Task: estimate the RPBE result for the point defect Fᵢ in C54 TiSi₂ (in the lowest form on its migration path) (remark: a rival form or path lies close; not checked against measurements).
Answer: lowest eigenvalue of the elastic dipole tensor (positive for lattice expansion) 10.2 eV, second-largest principal component of the elastic dipole tensor (positive if the defect expands the lattice) 11.0 eV and P1 (elastic dipole principal values ordered P1 ≥ P2 ≥ P3, positive for dilatation of the crystal) 18.7 eV

Task: estimate the one-shot HSE06 on r2SCAN+rVV10 orbitals and geometries result for a polar o-phase (Pca21) HfO₂ (111) film with 5 layers of metal ions and vacuum on both sides (polar axis c, 1×2 cell, with 3 × (F⁻ added on the positive face and O replaced by F on the negative face) per 90 Å² cell) (remark: not checked against measurements).
Answer: energy of the parent bulk crystal relative to the bulk monoclinic (P21/c) phase 71.9 meV per cation and IE shift vs. bare film (from bulk Ev, avg. of both faces) -0.40 eV

Q: What does LDA give for wurtzite GaN co-doped with Sr (8.33% of cation sites) and Ti (8.33% of cation sites) (stress-free, one quasi-random Ga40Sr4Ti4N48 cell, single domain) (remark: not checked against measurements)?
A: The elastic tensor component C11 is 294 GPa, the elastic tensor component C12 is 134 GPa, the elastic tensor component C13 is 109 GPa, the elastic tensor component C33 is 310 GPa and the elastic tensor component C44 is 76 GPa.

Q: What does r2SCAN give for Sn on Ga's site with added F near the interface of amorphous Al2O3 on amorphous InGaZnO4 (0.6 Å into the amorphous InGaZnO4 from interface 1) (remark: one site in one model; includes a wider rearrangement of the stack; not checked against measurements)?
A: The E_bind of F (isolated-atom reference, positive = stable against loss of the atom), same charge +1 with and without the atom is 1.15 eV.

Q: What does r2SCAN give for wurtzite Al₀.₇₅Sc₀.₂₅N co-doped with Ca (4.17% of cation sites) and Zr (4.17% of cation sites) (stress-free, one quasi-random Al32Sc12Zr2Ca2N48 cell) (remark: the same calculation in r2SCAN+rVV10 missed its lab check)?
A: The ε∞ (E ⊥ c) is 4.99 and the ion-clamped dielectric constant parallel to c is 5.21.

Q: What does ωB97X-D3(BJ) give for the bimolecular gas-phase abstraction step H + Zn(CH₃)₂ → Zn(CH₂)(CH₃) + H₂?
A: The ΔS‡ (298 K, 1 bar, doublet path, vs. separated reactants) is -86.5 J/(mol K) and the ΔE_ZPE (doublet TS minus separated reactants) is -5.1 kJ/mol.

Task: estimate the r2SCAN+rVV10 result for the etch step (*O)2SiF2 + Cl2(g) → (*O)SiClF2 + *OCl (Cl2 breaking the Si-O back bond; once the site has reacted with 1 HF) on amorphous SiO₂ with 1.4 × 10¹⁴ free OH groups/cm² (at the Si that starts bonded to F at 1.58, F at 1.58, O at 1.59 and O at 1.60 Å, whose 1.59 Å bond breaks, 1.45 nm² cell) (remark: one patch of a glass that a learned potential made; one site of one small amorphous model; the surface is metastable, as it has a lower form).
Answer: slab valence band maximum (VBM) including surface states, relative to vacuum, before reaction -8.13 eV, lowest unoccupied level of the slab relative to the vacuum level before reaction -2.26 eV and outward dipole moment of the cell at the TS relative to the unreacted surface 0.18 e Å

Q: What does r2SCAN on HSE06 geometries give for the point defect V_Ga in β-Ga₂O₃ (#12) (charge 0, spin 1/2, on the Ga site with 4 O at a mean 1.84 Å, about C1 symmetry, nucleus: O with 3 Ga at 1.84 to 1.92 Å, 2.56 Å from the atom with the most spin) (remark: this charge is never the stable one; in a test radical the isotropic part was over 25% off the all-electron value)?
A: The ¹⁷O A_iso is -6.52 MHz and the anisotropic ¹⁷O hyperfine coupling constant b (A∥ = a + 2b) is -3.45 MHz.

Q: What does PBE0-D3(BJ)//ωB97X-D3(BJ) give for gaseous W(NtBu)(NMe2) (name: (tert-butylimido)(dimethylamido)tungsten) (remark: the doublet is spin-contaminated, so the true gap may differ much; a ground state's spin is unsure)?
A: The electronic energy difference E(doublet) − E(quartet) is 0.24 eV.

Task: estimate the ωB97M(2)//PBE0-D3(BJ) result for the gas-phase reaction BH2(NH2) → BH + NH3 (remark: not checked against measurements; the saddle lies below the separated products; the program warned about an electronic state).
Answer: one-step enthalpic barrier at 298 K 462.0 kJ/mol

Task: estimate the r2SCAN+rVV10//rev-vdW-DF2 result for the dissociation of adsorbed Ti(N(CH₃)₂) into adsorbed Ti and adsorbed N(CH₃)₂ on Si/Ti-terminated Ti₅Si₃(0001) (remark: the same calculation in rev-vdW-DF2 missed its lab check; run without spin, with rev-vdW-DF2's change with spin added; the program warned about an electronic state).
Answer: forward activation barrier from the adsorbed reactant 0.71 eV

Q: What does r2SCAN on HSE06 geometries give for the N_O–Hᵢ pair in monoclinic ZrO₂ (#14) (charge +1, spin 1/2, on the O site with 3 Zr at a mean 2.09 Å, about C1 symmetry, nucleus: N with 1 H at 1.03 Å and 3 Zr at 2.21 to 2.37 Å, part of the defect and with the most spin) (remark: this charge is never the stable one)?
A: The ¹⁴N NQCC is 4.55 MHz and the Voronoi atomic spin population ρ is 0.721 electrons.

Task: estimate the PW6B95-D3(BJ)//ωB97X-D3(BJ) result for the post-reaction complex of the abstraction RuCl₂(CO)₃ + H → RuCl(CO)₃ + HCl in the gas phase (doublet) (remark: not checked against measurements).
Answer: ΔH_298 with respect to the isolated reactants -178.2 kJ/mol

Q: What does PBEsol on rescaled r2SCAN geometries give for a freestanding [111]-oriented nanowire, 0.63 nm in diameter, of TiN (#225) (24 atoms per repeat, as Ti12N12, 300 K, current along the wire) (remark: not checked against measurements)?
A: The ballistic electrical conductance for a chemical potential shift of -0.2 eV is 2.47 G₀, the ballistic electrical conductance for a chemical potential shift of -0.1 eV is 2.67 G₀, the ballistic electrical conductance for a chemical potential shift of +0.1 eV is 2.13 G₀ and the ballistic electrical conductance for a chemical potential shift of +0.2 eV is 2.26 G₀.

Q: What does r2SCAN+rVV10 give for a wurtzite AlN(0001) slab between two IrAl(110) contacts held at equal potential (8 cation planes thick, CsCl-type IrAl strained to fit the film, abrupt single-domain model, planes counted from the interface that the polarization points away from) (remark: not checked against measurements; the electrode is strained by up to 5.8%)?
A: The mean cation Bader charge q_Bader in cation plane 7 is 2.40 e and the mean cation Bader charge q_Bader in cation plane 8 is 2.27 e.

Task: estimate the LAK on r2SCAN geometries result for an O atom (bonded to 2 In and 1 Zn; 3.82 Å from the defect) at interstitial H (charge -1; as H on metal; nearest metals In at 1.9 Å, In at 1.9 Å, In at 3.1 Å, Zn at 3.1 Å and Zn at 3.2 Å) in a-In-Zn-O (cation ratio In:Zn = 1:2) (remark: such values missed their lab check; a learned potential made the glass; usually not the lowest form at this charge; the sign means little, as η is near 1).
Answer: ¹⁷O quadrupolar coupling constant C_Q -4.41 MHz

Q: What does PBEsol ΔSCF on r2SCAN+rVV10 geometries give for a surface Al atom (bonded to F and 3 O; 1.6 Å below the adsorbate-free surface's top heavy atom) beside intact adsorbed HF on amorphous Al₂O₃ surface with F at an areal density of 7.2 atoms/nm² (coverage 0.90 per nm²) (remark: its lab check passed, but had no case like this; one small patch, and a learned potential made the glass; the surface is metastable, as it has a lower form; at best metastable, as a reacted form is lower; a bond of the surface opens)?
A: The aluminum 2p3/2 core-electron binding energy shift (ΔCEBE) from the same level in the substrate is -0.12 eV.

Q: What does CCSD(T)//ωB97X-D3(BJ) give for the reaction of MoF₆ with HCl to form MoClF₅ and HF in the gas phase (remark: the same calculation in ωB97M-V missed its lab check on activation energies; part of the path wasn't followed, so the barrier may be higher; its basis overbinds saddles with such heavy atoms, so the barrier is probably too low)?
A: The singlet TS enthalpy relative to isolated reactants (T = 298 K) is 95.7 kJ/mol.

Q: What does LAK on r2SCAN geometries give for an O atom (bonded to 2 In and 2 Zn; 3.76 Å from the defect) at an O vacancy holding two H (charge +2; as one H on metal and a hydroxyl; the missing O was bonded to 1 In and 3 Zn; nearest metals Zn at 1.8 Å, In at 2.0 Å, Zn at 2.4 Å, Zn at 2.4 Å and In at 3.6 Å) in amorphous In-Ga-Zn oxide (In:Ga:Zn = 5:1:6) (remark: such values missed their lab check; a learned potential made the glass; includes a lasting rearrangement of the glass)?
A: The ¹⁷O quadrupolar coupling constant C_Q is -2.56 MHz.

Task: estimate the r2SCAN on HSE06 geometries result for the point defect In_Si in 4H-SiC (4H polytype, charge 0, spin 1/2, on the hexagonal site of Si, about C1 symmetry, nucleus: C with 4 Si at 1.89 to 1.90 Å, 2.89 Å from the atom with the most spin).
Answer: Voronoi atomic spin population ρ 0.092 electrons

Q: What does transition-state theory on r2SCAN+rVV10 give for the reaction Hf-O + NH3 → Hf-NH2 + H-O of one molecule with one Hf-O bond in a-HfSiO₄ (at one 2.07 Å bond picked as typical, with the attacked Hf bonded to 6 O, and the leaving O to 1 Si and 2 Hf at angles of 100° and 141° to the bond) (remark: not checked against measurements; a learned potential made the glass; the search is unsure in glasses with a metal; the attacked bond doesn't fully break; no tunnelling or back reaction)?
A: The log₁₀ of the elementary-step rate constant in s⁻¹ once the molecule has reached the bond, at 400 °C is 0.7, the log10(r/s⁻¹) for the per-bond rate r at 400 °C and an equilibrium gas pressure of 1 bar is -5.8, the log₁₀ of the elementary-step rate constant in s⁻¹ once the molecule has reached the bond, at 900 °C is 5.9 and the log10(r/s⁻¹) for the per-bond rate r at 900 °C and an equilibrium gas pressure of 1 bar is -1.3.

Task: estimate the HSE06 + one-dimensional multiphonon theory result for the Au_Si–Fᵢ pair in diamond cubic Si (#227) (net spin 2 μB at charge 0 and 1 μB at charge -1) (remark: it has rearranged away from the named sites; the spin is unsure; one vibration describes it poorly; such values missed their lab check badly, and real capture can be far faster).
Answer: electron capture cross section by direct multiphonon emission at 300 K for the defect in charge state 0 8.5e-15 cm², electron capture cross section by direct multiphonon emission at 150 K for the defect in charge state 0 5.4e-15 cm², electron capture cross section by direct multiphonon emission at 450 K for the defect in charge state 0 8.9e-15 cm², Cn (300 K, direct multiphonon capture, defect charge q = 0 before capture) 1.8e-07 cm³/s and activation energy of the electron capture cross-section near 300 K, charge state 0 0.01 eV

Task: estimate the ωB97M-V/SMD//B3LYP-D4 with no outer waters result for [Mn(NH₃)₂(H₂O)₄]²⁺ in aqueous solution (octahedral, sextet).
Answer: q_IAO(Mn) 1.45 e, average IAO charge per NH3 ligand 0.12 e, ⟨q_IAO⟩ of the H₂O ligands 0.08 e, charge of the most positive hydrogen atom in the intrinsic atomic orbital basis 0.432 e and Mn spin population 4.81

Q: What does PBEsol + Boltzmann transport with a constant mean free path give for θ-TaN (#187) (r2SCAN structure) (remark: not checked against measurements; its Fermi surface is small, so slight doping could change this greatly)?
A: The three-axis-averaged transverse orbital Δρ/ρ(0) at Bℓ = 100 T nm (ℓ the mean free path) is 1.7 %, the three-axis-averaged transverse orbital Δρ/ρ(0) at Bℓ = 1000 T nm (ℓ the mean free path) is 140 %, the orbital Δρ∥/ρ0 averaged over three axes at Bℓ = 100 T·nm is 0.032 % and the orbital Δρ∥/ρ0 averaged over three axes at Bℓ = 1000 T·nm is 0.58 %.